With DFT-PBEsol, we obtain for BaPbTi2O6 in Amm2 (on the lattice of BaPbZr2O6) a hole effective mass (harmonic mean over directions) of 1.604 m₀. Calculations on trigonal ordered WSe0.25Te1.75 in P3m1 with rev-vdW-DF2 yield a hole effective mass (harmonic mean over directions) of 1.358 m₀. Calculations on tetragonal HfWO5 in I4mm with PW91 (remark: doubtful) yield a hole effective mass (harmonic mean over directions) of 1.607 m₀. With DFT (LDA), we obtain for SrAl2B2O7 in R32 (remark: doubtful) a hole effective mass (harmonic mean over directions) of 4.553 m₀. Calculations on LiAsWO6 in Imma with DFT-r2SCAN yield a hole effective mass (harmonic mean over directions) of 1.150 m₀. Calculations on w-BN (biaxial ε_∥ = -1.6%, (11-20) plane) with DFT-PBE yield a hole effective mass (harmonic mean over directions) of 0.697 m₀, a strain energy per atom of 9.941 meV/atom and an average of the two in-plane principal stresses (tension taken as positive) of -17.16 GPa. Calculations on orthorhombic ordered Hf0.25Zr0.75O2 in Amm2 with mBJ (remark: doubtful) yield a hole effective mass (harmonic mean over directions) of 1.579 m₀. With DFT-PBEsol, we obtain for rhombohedral ordered Cd0.5Zn0.5SnO3 in R3 a hole effective mass (harmonic mean over directions) of 2.401 m₀. Calculations on rhombohedral Ag3BiSe3 in R3c with DFT-PBE yield a hole effective mass (harmonic mean over directions) of 0.384 m₀. With DFT-r2SCAN, we obtain for monoclinic ordered Mg0.5Zn0.5ZrO3 in Cm (remark: doubtful) a hole effective mass (harmonic mean over directions) of 4.630 m₀. Calculations on orthorhombic BiPS4 in Cmcm with DFT-r2SCAN yield a hole effective mass (harmonic mean over directions) of 1.250 m₀. Calculations on NaAg2PS4 in I-42m with RPBE yield a hole effective mass (harmonic mean over directions) of 0.650 m₀.